{"formula": "SnGe4Te5", "sg": "Cm", "xc": "DFT-PBEsol", "remark": "doubtful: the gap is so narrow that the bands may be inverted", "electron effective mass [m_0]": 0.14}
{"formula": "Cu2AlGaS4", "sg": "I-4", "case": "-3% biaxial strain in the (001) plane, other dimensions held", "xc": "DFT (LDA)", "electron effective mass [m_0]": 0.18}
{"formula": "Sc3AlN4", "sg": "R-3m", "case": "-0.5% uniaxial strain along [11-20]", "xc": "DFT-PBE", "remark": "doubtful: the gap is so narrow that the bands may be inverted", "electron effective mass [m_0]": 0.28}
{"formula": "MgPbZnS3", "sg": "Imm2, No. 44", "xc": "DFT-PBE", "electron effective mass [m_0]": 0.34}
{"formula": "GeSi5C6", "sg": "P3m1, No. 156", "case": "in the SnSi5C6 lattice", "xc": "GFN1-xTB (tight binding)", "electron effective mass [m_0]": 0.43}
{"formula": "CsN3", "sg": "P4/mmm, No. 123", "xc": "DFT-PBEsol", "electron effective mass [m_0]": 0.54}
{"formula": "AlB2N2P", "sg": "Cm, No. 8", "case": "in the GaB2N2P lattice", "xc": "DFT-PBEsol", "electron effective mass [m_0]": 0.66}
{"formula": "InGa3Al2N6", "sg": "Cm, No. 8", "xc": "DFT-PBE", "electron effective mass [m_0]": 0.19}
{"formula": "BaSnS2", "sg": "P2_1/c, No. 14", "case": "+2% [010] uniaxial strain, lateral dimensions fixed", "xc": "r2SCAN+rVV10", "electron effective mass [m_0]": 0.63}
{"formula": "SnTe", "sg": "P6_3/mmc, No. 194", "xc": "DFT-r2SCAN", "electron effective mass [m_0]": 1.15}
{"formula": "Sr2ZrTiO6", "sg": "I4/m, No. 87", "xc": "DFT-PBEsol", "remark": "doubtful", "electron effective mass [m_0]": 0.75}
{"formula": "K2Sb2ZrS6", "sg": "P-3, No. 147", "xc": "DFT-PBEsol", "remark": "doubtful", "electron effective mass [m_0]": 0.80}
{"formula": "YScBN3", "sg": "Imm2, No. 44", "xc": "SCAN", "electron effective mass [m_0]": 0.42}
{"formula": "K2S2O4ClF", "sg": "Pm, No. 6", "xc": "DFT-r2SCAN", "remark": "doubtful", "electron effective mass [m_0]": 0.48}
{"formula": "NaLaHfSnO6", "sg": "I-4, No. 82", "xc": "DFT-PBEsol", "electron effective mass [m_0]": 0.60}
{"formula": "ZrTiO4", "sg": "C2/m, No. 12", "case": "+2.4% [010] uniaxial strain, lateral dimensions fixed", "xc": "DFT-PBEsol", "electron effective mass [m_0]": 2.30}